Computed values

crystal, space group, system, functional, remark, ΔE_sub [eV]
BaSrBi6, P4/mmm, "Lu substituting for Ba, 1 in 4", PBEsol, -, 0.8
LaYGeO5, Pc, "F on the O site (F_O) (site 4 of 10), 1 out of 20", SevenNet-0 (machine-learned potential), -, 0.2
Bi2Te3, -, "P on the Te site (P_Te) (6-fold site) in a sheet, 1 out of 21", PET-OMat-S (machine-learned potential), -, 1.2
montroydite (HgO), Pnma, "N on the O site (N_O), 1 out of 16", r2SCAN+D3(BJ), -, 3.6
ordered AlP0.75As0.25, R3m, "Se on the As site (Se_As), 1 out of 4", PBE, -, 0.3
Ge2SiC, P3m1, "Mg on the Si site (Mg_Si), 1 out of 9", PBEsol, -, 0.6
θ-Al2O3, C2/m, "Hg on the Al site (Hg_Al) (6-fold site), 1 out of 12", SevenNet-l3i5+D3(BJ) (machine-learned potential), -, 8.9
ordered MoS1.5Te0.5, P3m1, "Bi on the Te site (Bi_Te), 1 out of 4", rev-vdW-DF2, -, 1.2
wurtzite GaAs, -, "Sn on the Ga site (Sn_Ga), 1 out of 24", r2SCAN, doubtful: it includes the strain energy of another functional's geometry, 1.6
Mg2VBr6, P-31m, "Zn on the Mg site (Zn_Mg), 1 out of 6", PBEsol, -, 2.1
rock salt PbSe, -, "As on the Se site (As_Se), 1 out of 16", PET-OMat-S (machine-learned potential), -, 1.4
HfSi5N8, Pm, "Bi on the Si site (Bi_Si) (site 5 of 5), 1 out of 15", PBE, -, 7.1